DFT results

crystal  system  theory  remark  ΔH_298 with respect to the isolated reactants [kJ mol⁻¹]
reactant complex (RC) for the ligand-exchange reaction AlH(CH3)2 + BH3 → AlH2(CH3) + BH2CH3 in the gas phase  spin-zero state  r²SCAN-D4//ωB97X-D3(BJ)  not checked against measurements  -190.6
reactant complex of the gas-phase reaction Si(CH3)3(OCH3) + Si(OH)3(Si(OH)3) → Si(CH3)3(Si(OH)3) + Si(OH)3(OCH3)  singlet; second reactant: a molecular model of an oxygen vacancy, which is an Si-Si bond; surface modeled: silica  ωB97M-V//ωB97X-D3(BJ)  not checked against measurements  -38.9
post-reactive complex for AlF3 + AlI3 → AlF2I + AlFI2 (ligand exchange, gas phase)  spin-zero state  PBE0-D3(BJ)//ωB97X-D3(BJ)  not checked against measurements  -174.0
product complex of the gas-phase silylation Mo((CH3)3CN)2(N(CH3)2)2 + Si2H6 → Mo((CH3)3CN)2(N(CH3)2)(SiH3) + SiH3N(CH3)2  spin-zero state  r²SCAN-D4//ωB97X-D3(BJ)  not checked against measurements  -29.3
reactant complex (RC) for the ligand-exchange reaction RhCl(CO)2 + AlH3 → RhH(CO)2 + AlH2Cl in the gas phase  spin-zero state  PBE0-D3(BJ)//ωB97X-D3(BJ)  not checked against measurements  -151.2
pre-reaction complex for the gas-phase abstraction reaction SnCl2 + SiH3 → SnCl + SiH3Cl  S = 1/2  PW6B95-D3(BJ)//ωB97X-D3(BJ)  not checked against measurements  -81.0
the reactant complex of the gas-phase protolysis MoCl5 + CH3CH(CH3)OH → Mo(CH3CH(CH3)O)Cl4 + HCl  doublet  ωB97M-V//ωB97X-D3(BJ)  not checked against measurements  -78.6
gas-phase association complex of HfCl4 and Si(OH)(CH3)(OSiH3)2 preceding formation of Hf(OSi(CH3)(OSiH3)2)Cl3 with loss of HCl  singlet; second reactant: a molecular model of a silanol beside a methyl; surface modeled: a low-k organosilicate  r²SCAN-D4//ωB97X-D3(BJ)  not checked against measurements  -78.9
the product complex of the gas-phase ligand exchange ScBr3 + AlCl3 → ScBr2Cl + AlBrCl2  singlet  r²SCAN-D4//ωB97X-D3(BJ)  not checked against measurements  -158.7
intermediate of the gas-phase ligand exchange MoF6 + Al(N(CH3)2)3 → Mo(N(CH3)2)F5 + Al(N(CH3)2)2F  spin singlet, original and newly formed bonds coexisting  ωB97M-V//ωB97X-D3(BJ)  not checked against measurements  -146.8
pre-reaction complex for the gas-phase abstraction reaction InCl3 + SiH3 → InCl2 + SiH3Cl  S = 1/2  r²SCAN-D4//ωB97X-D3(BJ)  not checked against measurements  -52.2
post-reactive complex for In(CH3)3 + BH3 → InH(CH3)2 + BH2CH3 (ligand exchange, gas phase)  spin-zero state  ωB97M-V//ωB97X-D3(BJ)  not checked against measurements  -144.2
intermediate species in the vapor-phase ligand exchange of Nb(CH3O)5 with Al(CH3)3 producing Nb(CH3O)4(CH3) and Al(CH3O)(CH3)2  spin singlet, original and newly formed bonds coexisting  PBE0-D3(BJ)//ωB97X-D3(BJ)  not checked against measurements  -117.0
the reactant complex of the gas-phase oxidative addition Rh(EtCp) + NH3 → RhH(EtCp)(NH2)  triplet  PW6B95-D3(BJ)//ωB97X-D3(BJ)  not checked against measurements  -97.4
the product complex of the gas-phase ligand exchange InCl3 + BH3 → InHCl2 + BH2Cl  singlet  PBE0-D3(BJ)//ωB97X-D3(BJ)  not checked against measurements  -89.3
the product complex of the gas-phase reaction Si(CH3)2(N(CH3)2)2 + Si(OCH3)(OSiH3)3 → Si(CH3)2(OCH3)(N(CH3)2) + Si(OSiH3)3(N(CH3)2)  singlet; second reactant: a molecular model of a methoxy group; surface modeled: silica  ωB97M-V//ωB97X-D3(BJ)  not checked against measurements  -36.8
intermediate species in the vapor-phase ligand exchange of ZrCl4 with AlI3 producing ZrCl3I and AlClI2  spin singlet, original and newly formed bonds coexisting  ωB97M-V//ωB97X-D3(BJ)  not checked against measurements  -71.6
pre-reaction complex of the gas-phase reaction Si(CH3)3(OCH3) + SiF(OSiH3)3 → SiF(CH3)3 + Si(OCH3)(OSiH3)3  singlet; second reactant: a molecular model of a fluoride; surface modeled: silica  PBE0-D3(BJ)//ωB97X-D3(BJ)  not checked against measurements  -27.8
reactant complex (RC) for the ligand-exchange reaction RhCl(CO)2 + Si2H6 → RhH(CO)2 + SiH3SiH2Cl in the gas phase  spin-zero state  PW6B95-D3(BJ)//ωB97X-D3(BJ)  not checked against measurements  -86.5
reactant complex (RC) for the ligand-exchange reaction MoCl4 + Si2H6 → MoHCl3 + SiH3SiH2Cl in the gas phase  spin triplet  ωB97M-V//ωB97X-D3(BJ)  not checked against measurements  -14.1
reactant complex of the gas-phase reaction HfCpCl3 + Si(OCH3)(OSiH3)3 → Hf(OSi(OSiH3)3)Cl3 + cyclo[CH(CH3)CHCHCHCH]  singlet; second reactant: a molecular model of a methoxy group; surface modeled: silica  r²SCAN-D4//ωB97X-D3(BJ)  not checked against measurements  -52.2
product complex of the gas-phase protolysis Ni(CH2CHCH2)Cp + HCl → Ni(CH2CHCH2)Cl + CpH  spin-zero state  PBE0-D3(BJ)//ωB97X-D3(BJ)  not checked against measurements  -39.0
the product complex of the gas-phase protolysis SiH3N(CH3)2 + HCOOH → SiH3OCHO + HN(CH3)2  singlet  ωB97M-V//ωB97X-D3(BJ)  not checked against measurements  -75.8
the reactant complex of the gas-phase insertion MoO2F2 + SiF2 → MoO2(SiF3)F  singlet  r²SCAN-D4//ωB97X-D3(BJ)  not checked against measurements  -44.3
entrance-channel complex for gas-phase formation of CH3N(CH3)SiH2SiHF2 from SiH3N(CH3)2 and SiF2 by insertion  spin-zero state  PBE0-D3(BJ)//ωB97X-D3(BJ)  not checked against measurements  -73.9
reactant complex of the gas-phase reaction Hf(CH3)2Cp2 + Si(O)(OSiH3)3 → Hf(CH2)(CH3)Cp2 + Si(OH)(OSiH3)3  doublet; second reactant: a molecular model of a non-bridging oxygen, which is an Si-O radical; surface modeled: silica  r²SCAN-D4//ωB97X-D3(BJ)  not checked against measurements  -57.1
post-reactive complex for Ga(CH3)3 + AlCl3 → Ga(CH3)2Cl + Al(CH3)Cl2 (ligand exchange, gas phase)  spin-zero state  PBE0-D3(BJ)//ωB97X-D3(BJ)  not checked against measurements  -143.7
the reactant complex of the gas-phase abstraction TiCpCl3 + SiH3 → TiCpCl2 + SiH3Cl  doublet  PW6B95-D3(BJ)//ωB97X-D3(BJ)  not checked against measurements  -9.5
complex formed by ZrF4 and SiH3N(CH3)2 in the gas phase before they exchange ligands to produce Zr(N(CH3)2)F3 and SiH3F  spin-zero state  r²SCAN-D4//ωB97X-D3(BJ)  not checked against measurements  -82.3
the reactant complex of the gas-phase reaction Ru(chd)(CO)2 + Si(OH)(NH2)3 → RuH(OSi(NH2)3)(chd)(CO)2  singlet; second reactant: a molecular model of a silanol on nitride; surface modeled: silicon nitride; chd: 1,3-cyclohexadiene  PBE0-D3(BJ)//ωB97X-D3(BJ)  not checked against measurements  -108.8
reactant complex of the gas-phase addition Ta((CH3)3CN)(N(CH3)2)3 + CH3OH → Ta((CH3)3CNH)(N(CH3)2)3(CH3O)  spin-zero state  PW6B95-D3(BJ)//ωB97X-D3(BJ)  not checked against measurements  -26.7
product complex of the gas-phase abstraction WH2Cp2 + OH → WHCp2 + H2O  S = 1/2  r²SCAN-D4//ωB97X-D3(BJ)  not checked against measurements; strong spin-orbit coupling is left out  -202.1